Calculated properties

crystal; case; functional; remark; result
one Ag dopant at a first-layer Mo lattice site of the Mo(110) slab; -; rev-vdW-DF2; -; "height of Ag above the clean surface's top atoms 0.36 Å; displacement of Ag from the lattice site 0.36 Å; distance from Ag to the nearest Mo 2.87 Å; Bader charge of Ag -0.50 e; largest displacement of a host atom 0.13 Å"
Ag in place of one Al atom 2.5 Å below the Al/Sc-terminated Al3Sc(111) surface; -; rev-vdW-DF2; -; "height of Ag above the clean surface's top atoms -2.51 Å; displacement of Ag from the lattice site 0.04 Å; distance from Ag to the nearest Al 2.85 Å; distance from Ag to the nearest Sc 2.93 Å; Bader charge of Ag -1.21 e; largest displacement of a host atom 0.13 Å"
Al-terminated Al3Ti(110) surface with one Al atom at 1.1 Å depth replaced by Ag; -; rev-vdW-DF2; -; "height of Ag above the clean surface's top atoms -1.00 Å; displacement of Ag from the lattice site 0.11 Å; distance from Ag to the nearest Al 2.71 Å; distance from Ag to the nearest Ti 2.82 Å; Bader charge of Ag -1.20 e; largest displacement of a host atom 0.10 Å"
single silver atom substituted into the ruthenium lattice 3.0 Å beneath the (10-10) face; -; rev-vdW-DF2; -; "height of Ag above the clean surface's top atoms -3.02 Å; displacement of Ag from the lattice site 0.01 Å; distance from Ag to the nearest Ru 2.70 Å; Bader charge of Ag -0.11 e; largest displacement of a host atom 0.07 Å"
stepped Rh(211) with one Rh atom at a depth of 0.7 Å replaced by Ag; -; rev-vdW-DF2; -; "height of Ag above the clean surface's top atoms -0.31 Å; displacement of Ag from the lattice site 0.43 Å; distance from Ag to the nearest Rh 2.73 Å; Bader charge of Ag 0.03 e; largest displacement of a host atom 0.06 Å"
one Ag dopant at a first-layer Pd lattice site of the Pd(100) slab; -; rev-vdW-DF2; -; "height of Ag above the clean surface's top atoms 0.20 Å; displacement of Ag from the lattice site 0.20 Å; distance from Ag to the nearest Pd 2.82 Å; Bader charge of Ag 0.11 e; largest displacement of a host atom 0.05 Å"
single silver atom substituted into the copper lattice 2.5 Å beneath the (110) face; -; rev-vdW-DF2; -; "height of Ag above the clean surface's top atoms -2.43 Å; displacement of Ag from the lattice site 0.04 Å; distance from Ag to the nearest Cu 2.58 Å; Bader charge of Ag -0.17 e; largest displacement of a host atom 0.15 Å"
Ag in place of one Si atom 5.1 Å below the Si-terminated PtSi(011) surface; axes b < a < c; rev-vdW-DF2; -; "height of Ag above the clean surface's top atoms -5.11 Å; displacement of Ag from the lattice site 0.08 Å; distance from Ag to the nearest Pt 2.65 Å; distance from Ag to the nearest Si 2.85 Å; Bader charge of Ag 0.05 e; largest displacement of a host atom 0.24 Å"
Al-terminated Al3Ta(110) surface with one Al atom at 1.1 Å depth replaced by Ag; -; rev-vdW-DF2; -; "height of Ag above the clean surface's top atoms -0.81 Å; displacement of Ag from the lattice site 0.25 Å; distance from Ag to the nearest Al 2.64 Å; distance from Ag to the nearest Ta 2.84 Å; Bader charge of Ag -1.17 e; largest displacement of a host atom 0.09 Å"
one silver atom incorporated on the nickel sublattice of NiSi at 1.7 Å below the Ni/Si-terminated (111) face; axes b < a < c; rev-vdW-DF2; metastable, as the impurity lies lower away from the site; "height of Ag above the clean surface's top atoms -1.57 Å; displacement of Ag from the lattice site 0.14 Å; distance from Ag to the nearest Si 2.43 Å; distance from Ag to the nearest Ni 2.66 Å; Bader charge of Ag -0.46 e; largest displacement of a host atom 0.37 Å"
single silver atom substituted into the niobium lattice 4.6 Å beneath the (110) face; -; rev-vdW-DF2; -; "height of Ag above the clean surface's top atoms -4.56 Å; displacement of Ag from the lattice site 0.02 Å; distance from Ag to the nearest Nb 2.90 Å; Bader charge of Ag -0.98 e; largest displacement of a host atom 0.06 Å"
Ag_Ni substitutional defect 4.4 Å beneath the Ni-terminated (100) surface of δ-Ni2Si; axes b < a < c; rev-vdW-DF2; -; "height of Ag above the clean surface's top atoms -4.30 Å; displacement of Ag from the lattice site 0.09 Å; distance from Ag to the nearest Si 2.50 Å; distance from Ag to the nearest Ni 2.59 Å; Bader charge of Ag -0.20 e; largest displacement of a host atom 0.30 Å"
Ag in place of one Si atom 2.1 Å below the Ru/Si-terminated CsCl-type RuSi(110) surface; -; rev-vdW-DF2; -; "height of Ag above the clean surface's top atoms -2.11 Å; displacement of Ag from the lattice site 0.01 Å; distance from Ag to the nearest Ru 2.58 Å; distance from Ag to the nearest Si 2.90 Å; Bader charge of Ag -0.04 e; largest displacement of a host atom 0.15 Å"
Ag_W in WSi2(112) (tetragonal, Si-terminated, site depth 5.1 Å); -; rev-vdW-DF2; -; "height of Ag above the clean surface's top atoms -5.08 Å; displacement of Ag from the lattice site 0.04 Å; distance from Ag to the nearest Si 2.65 Å; distance from Ag to the nearest W 3.22 Å; Bader charge of Ag -0.30 e; largest displacement of a host atom 0.15 Å"
stepped Ir(211) with one Ir atom at a depth of 4.6 Å replaced by Ag; -; rev-vdW-DF2; -; "height of Ag above the clean surface's top atoms -4.58 Å; displacement of Ag from the lattice site 0.01 Å; distance from Ag to the nearest Ir 2.75 Å; Bader charge of Ag 0.14 e; largest displacement of a host atom 0.05 Å"
Si-terminated TaSi2(10-12) with one Ta atom 4.2 Å below the surface replaced by Ag; -; rev-vdW-DF2; -; "height of Ag above the clean surface's top atoms -4.14 Å; displacement of Ag from the lattice site 0.05 Å; distance from Ag to the nearest Si 2.67 Å; distance from Ag to the nearest Ta 3.20 Å; Bader charge of Ag -0.24 e; largest displacement of a host atom 0.22 Å"